crystal; symmetry; functional; remark; result
InCuSeS; I2_12_12_1; r2SCAN with spin–orbit coupling; The undoped crystal's own electrons and holes change the coefficient by 10 μV/K or more up to 10¹⁸ per cm³ at 300 K, up to 10¹⁹ at 600 K and up to 10²⁰ at 900 K, and the second set's often at heavier doping and lower temperature too. Those values, of which some even have their sign reversed, hang on the gap, and on giving electrons and holes the same relaxation time. r2SCAN usually makes a gap too narrow. HSE06 gives these bands a gap of 0.97 eV; "intrinsic c-axis conductivity per unit relaxation time (σ_c/τ) at T = 300 K 0.036 ×10¹⁸ per Ω m s; intrinsic c-axis conductivity per unit relaxation time (σ_c/τ) at T = 600 K 0.56 ×10¹⁸ per Ω m s; intrinsic c-axis conductivity per unit relaxation time (σ_c/τ) at T = 900 K 1.6 ×10¹⁸ per Ω m s"
Zn4MgTe5; P3m1; r2SCAN with spin–orbit coupling; -; 900 K conductivity-to-relaxation-time ratio (undoped) 0.00015 ×10¹⁸ per Ω m s
Cr2AgYO8; I-4; r2SCAN with spin–orbit coupling; "The undoped crystal's own electrons and holes change the coefficient by 10 μV/K or more up to 10¹⁸ per cm³ at 900 K, and the second set's often at heavier doping and lower temperature too. Those values hang on the gap, and on giving electrons and holes the same relaxation time. r2SCAN usually makes a gap too narrow. HSE06 gives these bands a gap of 2.37 eV; The holes are so heavy that they may hop rather than move in bands, which the calculation assumes"; "intrinsic a-axis conductivity per unit relaxation time (σ_a/τ) at T = 900 K 0.0046 ×10¹⁸ per Ω m s; intrinsic c-axis conductivity per unit relaxation time (σ_c/τ) at T = 900 K 0.0014 ×10¹⁸ per Ω m s"
Cd2SeS; P-4m2; HSE06 with spin–orbit coupling; -; "intrinsic a-axis conductivity per unit relaxation time (σ_a/τ) at T = 900 K 0.00015 ×10¹⁸ per Ω m s; intrinsic c-axis conductivity per unit relaxation time (σ_c/τ) at T = 900 K 0.00015 ×10¹⁸ per Ω m s"